First-principles data

We ran r²SCAN on monoclinic Nb3O7F [Cm] and found that its second-order elastic constant C46 is -0.9 GPa.

When rhombohedral Bi2ScInO6 [R3] is calculated with r²SCAN, the second-order elastic constant C11 is 176 GPa, the second-order elastic constant C12 is 98.2 GPa, the second-order elastic constant C13 is 37.0 GPa, the second-order elastic constant C33 is 119 GPa, the second-order elastic constant C44 is 35.4 GPa and the second-order elastic constant C14 is 18.1 GPa.

When monoclinic AuGeP [C2] is calculated with r²SCAN, the second-order elastic constant C46 is -13.2 GPa.

When orthorhombic LiGe2N3 [Cmc2_1] is calculated with r²SCAN, the second-order elastic constant C11 is 271 GPa, the second-order elastic constant C12 is 74.5 GPa, the second-order elastic constant C13 is 66.6 GPa, the second-order elastic constant C22 is 248 GPa, the second-order elastic constant C23 is 54.7 GPa and the second-order elastic constant C33 is 318 GPa.

When monoclinic Ag2HgGeS4 [Pc] is calculated with r²SCAN, the second-order elastic constant C11 is 93.7 GPa, the second-order elastic constant C12 is 46.7 GPa, the second-order elastic constant C13 is 42.1 GPa, the second-order elastic constant C22 is 77.5 GPa, the second-order elastic constant C23 is 47.2 GPa and the second-order elastic constant C33 is 73.1 GPa.

We ran r²SCAN on rhombohedral Li3VO4·6H2O [R3] and found that its second-order elastic constant C11 is 66.7 GPa, its second-order elastic constant C12 is 37.2 GPa, its second-order elastic constant C13 is 29.5 GPa, its second-order elastic constant C33 is 65.7 GPa, its second-order elastic constant C44 is 12.7 GPa and its second-order elastic constant C14 is 2.1 GPa.

We ran r2SCAN+rVV10 and r2SCAN on SeO2 [P212121] and found that its second-order elastic constant C44 is 31.8 GPa, its second-order elastic constant C55 is 15.9 GPa and its second-order elastic constant C66 is 11.9 GPa.

We ran r2SCAN+U and HSE06 on SrNiF4 [Cmc21] and found that its second-order elastic constant C11 is 194 GPa, its second-order elastic constant C12 is 45.8 GPa, its second-order elastic constant C13 is 70.1 GPa, its second-order elastic constant C22 is 94.2 GPa, its second-order elastic constant C23 is 50.1 GPa and its second-order elastic constant C33 is 108 GPa.

When orthorhombic ordered SnSe0.5S0.5 [Pmn2_1] is calculated with r2SCAN+rVV10 and r2SCAN, the second-order elastic constant C44 is 23.1 GPa, the second-order elastic constant C55 is 36.3 GPa and the second-order elastic constant C66 is 22.8 GPa.

We ran r²SCAN on rhombohedral Zn3InAlO6 [R3m] and found that its second-order elastic constant C11 is 248 GPa, its second-order elastic constant C12 is 137 GPa, its second-order elastic constant C13 is 122 GPa, its second-order elastic constant C33 is 287 GPa, its second-order elastic constant C44 is 49.0 GPa and its second-order elastic constant C14 is -4.4 GPa.

When cubic hafnium oxysulfide [P2_13] is calculated with r²SCAN, the second-order elastic constant C11 is 236 GPa, the second-order elastic constant C12 is 109 GPa and the second-order elastic constant C44 is 65.9 GPa.

We ran r2SCAN+rVV10 and r2SCAN on orthorhombic diarsenic pentasulfide [Fdd2] and found that its second-order elastic constant C44 is 2.1 GPa, its second-order elastic constant C55 is 3.4 GPa and its second-order elastic constant C66 is 16.7 GPa.

We ran r²SCAN on AuSiAs [C2] and found that its second-order elastic constant C46 is -13.4 GPa.

When Lu2(CN2)3 [R32] is calculated with r²SCAN, the second-order elastic constant C11 is 91.8 GPa, the second-order elastic constant C12 is 56.7 GPa, the second-order elastic constant C13 is 86.2 GPa, the second-order elastic constant C33 is 309 GPa, the second-order elastic constant C44 is 28.3 GPa and the second-order elastic constant C14 is -1.6 GPa.

When half-Heusler HfPdSn [F-43m] is calculated with r²SCAN, the second-order elastic constant C11 is 205 GPa, the second-order elastic constant C12 is 101 GPa and the second-order elastic constant C44 is 74.9 GPa.

When melilite-type Ba2MgGe2O7 is calculated with r²SCAN, the second-order elastic constant C11 is 130 GPa, the second-order elastic constant C12 is 60.1 GPa, the second-order elastic constant C13 is 56.3 GPa, the second-order elastic constant C33 is 124 GPa, the second-order elastic constant C44 is 35.5 GPa and the second-order elastic constant C66 is 43.2 GPa.